Calculated properties

## CsRb2TaO8 (I-42m)
r2SCAN results
elastic modulus C33: 48.20 GPa
elastic modulus C44: 7.86 GPa
max. Γ phonon freq. (computed cell): 900.1 1/cm
mixing enthalpy with respect to I-42m Rb3TaO8 and I-42m Cs3TaO8: 3.016 meV per atom
isotropic Poisson ratio (VRH): 0.312
vL (polycrystal): 3.295 km/s

## SnCuAg (I4/mmm, tetragonal)
r2SCAN results
elastic modulus C33: 140.5 GPa
elastic modulus C44: 9.21 GPa
isotropic Poisson ratio (VRH): 0.396
vL (polycrystal): 3.390 km/s
transverse wave speed cT in a polycrystalline solid: 1.408 km/s
Debye temperature from elastic constants: 179.6 K

## B3N2P (P3m1)
GFN1-xTB (tight binding) results
elastic modulus C33: 697.2 GPa
elastic modulus C44: 194.8 GPa
isotropic Poisson ratio (VRH): 0.175
estimated Vickers hardness (empirical correlation): 33.38 GPa

## ZrTe (P-6m2)
PBE results
elastic modulus C33: 186.4 GPa
elastic modulus C44: 101.2 GPa